DFT results

| Crystal | Space group | Case | Functional | Remark | Result |
|---|---|---|---|---|---|
| ordered BaGa₁.₅Al₀.₅ | Cm, no. 8 | - | HSE06 hybrid DFT | - | DOS within ~0.2 eV of EF 0.389 states/eV per atom |
| RbMgAgTe₂ | I4̄m2, no. 119 | +1% strain along the [001] axis, no transverse cell relaxation | DFT-LDA | - | theoretical lowest direct band-gap energy E_dir 1.480 eV |
| NaRbSeO₄ | I4̄, no. 82 | - | DFT (PBEsol) | - | lowest zone-centre optic mode frequency (negative when imaginary) 28.80 1/cm; orientationally averaged electronic relative permittivity εr,∞ 2.103; long-wavelength index of refraction (isotropic average) 1.450; birefringence (ne − no) -0.005 |
| SiSSe | C2/m, no. 12 | - | r2SCAN+rVV10 | - | theoretical energy gap 2.47 eV |
| Sr₂ZrTiO₆ | C2/m, no. 12 | (001) biaxial strain, ε = +1.6% | r2SCAN meta-GGA | - | cell parameter a 9.958 Å; length of lattice vector b 5.761 Å; unit-cell edge length c 5.688 Å; mass density 5.171 g/cm3; mean NN distance 2.103 Å; shortest Sr nearest-neighbour distance 2.546 Å |
| In₅GaAs₂P₄ | C2, no. 5 | - | r2SCAN meta-GGA | without LO-TO splitting | highest Γ-point phonon frequency 341 1/cm |
| Cu2AgZn | P4/mmm | - | DFT (PBEsol) | without LO-TO splitting | highest Γ-point phonon frequency 210 1/cm |
| ZnInGaSe₃Te | P1, no. 1 | - | DFT-LDA | - | me* 0.11 m₀ |
| SrMgO2 | P3121 | - | HSE06 hybrid DFT | doubtful | reciprocal of the direction-averaged inverse hole effective mass 3.154 m₀ |
| NaLiIn2Se4 | I-4 | - | HSE06 hybrid DFT | - | theoretical energy gap 2.49 eV |
| MoPt₅ | Cmmm, no. 65 | - | EAM (force field) | - | G_Hill 51.68 GPa; polycrystalline Young's modulus (Hill) 144.9 GPa; isotropic Poisson ratio (VRH) 0.402; isotropic aggregate VP 4.020 km/s; transverse sound velocity vt of the polycrystalline aggregate 1.628 km/s; elastic Debye temperature θD 221.5 K |
| HfZr₂Ru₃ | P4/mmm, no. 123 | - | HISS | - | DOS within ~0.2 eV of EF 0.145 states/eV per atom |
| ZrSn₂GeO₈ | I4̄, no. 82 | - | PBEsol0 | - | theoretical lowest direct band-gap energy E_dir 5.005 eV |
| BaCaBiSbO₆ | R3, no. 146 | - | r2SCAN meta-GGA | without LO-TO splitting | highest Γ-point phonon frequency 670 1/cm |
| Sc₂PdCu | P4/mmm, no. 123 | - | HSE06 hybrid DFT | - | B0 101 GPa |
| Li₂Tl₂STe₃ | C2, no. 5 | - | DD-r2SCANH | - | theoretical energy gap 1.44 eV |
| FrLiHgTeSe | C2221 | - | r2SCAN+D3(BJ) | doubtful: it includes the strain energy of another functional's geometry | formation enthalpy -0.96 eV per atom |
| TaMoS₃Te | P3m1, no. 156 | - | rVV10 | - | near-EF spin polarization -15.11 %; maximum local spin moment 0.279 μ_B |
| Ti₃TaC₂ | R3̄m, no. 166 | - | N12 | - | mean atomic volume 12.9 Å^3/atom |
| In₄NP₂As | P4̄m2, no. 115 | - | DFT (PBEsol) | - | elastic modulus C44 39.57 GPa; isotropic Poisson ratio (VRH) 0.317; Vickers hardness (empirical model) 4.668 GPa; isotropic aggregate VP 4.591 km/s; transverse sound velocity vt of the polycrystalline aggregate 2.376 km/s; elastic Debye temperature θD 277.9 K |
| Ga₄AlBN₆ | R3, no. 146 | [0001] axis strained uniaxially by -2% | DFT (PBEsol) | without LO-TO splitting | highest Γ-point phonon frequency 801 1/cm |
| half-Heusler ZrPdGe | F-43m | - | vdW-DF2 | - | reciprocal of the direction-averaged inverse hole effective mass 0.494 m₀ |
| CsKBrI | R3m, no. 160 | [0001] axis strained uniaxially by -1% | PBEsol+D3 | - | theoretical energy gap 4.02 eV |
| Cs₃AgO₂ | Ibam, no. 72 | - | DFT (PBEsol) | - | me* 0.71 m₀ |